DFT results

* ZrZn4P2As2 in P4/mmm, +1% (001) biaxial strain: PBE density of states within about 0.2 eV of the Fermi level 0.164 states/eV per atom
* Pb3ZrRu2O9 in Cmmm: SevenNet-0 (machine-learned potential) (remark: without LO-TO splitting) highest zone-center phonon frequency 725 cm⁻¹
* PbCrO4 in Cmmm, (001) biaxial strain, ε∥ = +1%, ε⊥ = 0: LDA net magnetic moment 0.32 μB per atom
* GaInO3 in R32: PBE calculated smallest direct gap 1.873 eV [lab value: GaInO3 (β-Ga2O3 type, C2/m): band gap 3.3 eV (approximate)]
* GaTe, sheet: PBE0@PBE ionization potential 6.02 eV
* Pt4GeSi in C2/m, at 3 GPa: PBEsol density of states within about 0.2 eV of the Fermi level 0.249 states/eV per atom
* GaScN2 in P4/mmm, (001) biaxial strain, ε∥ = +4.5%, ε⊥ = 0: PBE energy relative to the unstrained cell 51.41 meV/atom, mean in-plane stress, positive in tension 14.91 GPa
* Ti2ZrN3 in Immm, +1% (001) biaxial strain: PBEsol density of states within about 0.2 eV of the Fermi level 0.417 states/eV per atom, energy relative to the unstrained cell 3.414 meV/atom, mean in-plane stress, positive in tension 5.511 GPa